Calculated properties

According to rev-vdW-DF2, an ordered monolayer of the thiol C11H24S (R-SH → RS* + ½ H2, R = undecyl) on bare Rh(111) (5.36 molecules per nm², 1 per cell) (remark: this kind of calculation missed its lab check; such tilts were far too large) has a tilt angle of the tails relative to the surface normal of 2 °.
At the rev-vdW-DF2 level, an ordered monolayer of the amine C10H6F17N (R-NH2 → RNH2*, R = 1H,1H,2H,2H-perfluorodecyl) on (111) face of bare iridium (packing density 2.62 molecules/nm², 1 per supercell) (remark: this kind of calculation missed its lab check; such tilts were far too large) shows a tilt angle of the tails relative to the surface normal of 50 °.